Computed values

[DFT-PBEsol] Al2Cu3 (space group R-3m), (10-11) facet, 4.7 Å film: specific surface energy = 1.5 J m⁻²
[DFT-PBEsol] SrNa2O2 (space group P-3m1), (11-20) facet, 9.4 Å film: specific surface energy = 0.9 J m⁻²